With r²SCAN+rVV10, we obtain for pseudomorphic Pt on bare TaC(100) a biaxial misfit strain relative to the film's own fcc (100) plane (tensile positive) of 13.4 % and a coherency strain relative to bcc (100) with the same volume per atom (tensile positive) of 1.1 %. Calculations on an In atom (neighbours O at 2.01, 2.03, 2.05 and 2.14 Å; nearest metal Zn at 2.86 Å; 2.47 Å from the defect) at an O vacancy (charge +2; the missing O was bonded to 1 In, 1 Ga and 2 Zn; nearest metals Zn at 2.1 Å, Zn at 2.3 Å, In at 2.5 Å, Zn at 3.0 Å and Ga at 3.1 Å) in amorphous InGaZnO4 cooled from the melt at 3 K/ps with LAK on r²SCAN geometries (remark: such values missed their lab check, which had only other elements; a learned potential made the glass; includes a lasting rearrangement of the glass) yield a ¹¹⁵In NQCC (C_Q) of 262 MHz and a quadrupolar asymmetry of 0.53. Calculations on the polar Pca2₁ phase of HfO2 with 6.25 cat.% Ce (single-domain (111) epitaxial film at +1% in-plane biaxial strain, single Hf30Ce2O64 SQS, 1 ∥ long axis, 3 ∥ polarization defined relative to the fluorite phase) with DFT (LDA) (remark: not checked against measurements) yield a second-order elastic constant C11 of 387 GPa, a second-order elastic constant C22 of 402 GPa, a second-order elastic constant C33 of 390 GPa, a second-order elastic constant C23 of 136 GPa, a second-order elastic constant C13 of 123 GPa and a second-order elastic constant C12 of 155 GPa. With r²SCAN + Landauer transport, we obtain for the B-substituted (112)[1-10] STGB (Si site) of C11b MoSi2 (solute coverage of 1.22 nm⁻²) (remark: this method missed its lab check on pure metals' clean boundaries; may not be converged; sensitive to the cell, as the crystal has few channels) a Δγ_GB (specific resistance change from the clean GB) of 5 fΩ m², a resistance-area product of 19.8 fΩ m², a ⟨R⟩, average electron reflection probability of 72.0 % and a G/A (Landauer) of 0.03631 ×10¹⁵ S/m². With r²SCAN + Landauer transport, we obtain for the fcc Cu(111) / C40 TaSi2(0001) junction (listed from the bottom up, matched at 13:4 surface cells, strained by up to 2.4%, each crystal's close-packed rows turned from the last one's by 14°) (remark: this method missed its lab check on sharp joins of pure metals; an idealized interface) a resistance-area product of 3.17 fΩ m², an electron reflection coefficient R (mean), bottom Cu side incidence of 81.9 %, a mean interface reflection probability for electrons from the upper TaSi2 of 45.7 % and a G/A (Landauer) of 0.2012 ×10¹⁵ S/m². Calculations on migration of the Pd interstitial in diamond (carbon) (path: the lowest for long-range travel, charge 0) with hybrid DFT (HSE06) (remark: the same calculation in r2SCAN missed its lab check) yield a lowest principal component of the activation elastic dipole tensor, transition state minus the orientation average of the ground state (positive if the crystal expands) of -37.8 eV, an intermediate principal component of the activation elastic dipole, saddle point minus orientation-averaged ground state (positive if it expands the crystal) of -5.3 eV and a largest principal value of the saddle-point elastic dipole tensor relative to the orientationally averaged ground-state dipole tensor (positive for lattice expansion) of 43.9 eV. With RPBE//r²SCAN+rVV10, we obtain for the removal of one surface atom as Ru(g) on O-covered RuAl(110) at a coverage of 12.0 O atoms/nm², starting from the clean surface (periodic surface cell, 1.00 nm² in area) (remark: not checked against measurements; a rebuilt layer, which a real surface needn't reach; an upper bound; r2SCAN+rVV10's magnetism here may be an artefact; this coverage is unstable against its neighbours, or a lower structure was missed) a lowest removal energy found among the sites, with any ligands supplied by the surface of 6.37 eV. With DFT (r2SCAN), we obtain for an extra Ir atom in amorphous W39Si23N38 (relaxed from the largest voids, mean over sites) (remark: this method missed its lab check; a learned potential made the glass; the glass settled further at some sites; single hops understate the barrier to diffusion) a lowest single-hop migration barrier of 1.63 eV and a transition-state solution energy for the easiest hop, relative to bulk iridium of 2.03 eV.